First-principles data

We ran HISS on an O vacancy with 2 N in place of 2 O beside it near the interface of amorphous Al2O3 on amorphous InGaZnO4 (2.0 Å into the amorphous Al2O3 from interface 1) (remark: one site in one model; a metastable level in HSE06; includes a wider rearrangement of the stack; the same calculation in HSE06 missed its lab check) and found that its ε(+3/+2) − E<sub>VBM</sub>, a-InGaZnO<sub>4</sub> is 2.23 eV and its ε(+2/+1) − E<sub>VBM</sub>, a-InGaZnO<sub>4</sub> is 2.05 eV.

When V_O with 2 N substituted for 2 adjacent O near the amorphous SiO<sub>2</sub>/amorphous InGaZnO<sub>4</sub> interface (model 2) (1.2 Å from interface 1 on the amorphous InGaZnO<sub>4</sub> side) is calculated with TASK (remark: one site in one model; one charge is only metastable; the glass itself may hold the carrier; includes a wider rearrangement of the stack; the same calculation in HSE06 missed its lab check), the ε(+3/+2) − E<sub>VBM</sub>, a-InGaZnO<sub>4</sub> is -0.28 eV, the ε(+3/+1) − E<sub>VBM</sub>, a-InGaZnO<sub>4</sub> is -0.41 eV and the ε(+2/+1) − E<sub>VBM</sub>, a-InGaZnO<sub>4</sub> is -0.54 eV.